DFT results

Measurements on ZnO (hexagonal) find a band gap of 3.3 eV (298 K, direct, approximate). Within HSE, ZnO (space group P3m1) is found to have a calculated maximum gap around the Fermi energy of 2.485 eV and a calculated occupied-unoccupied gap of 2.485 eV.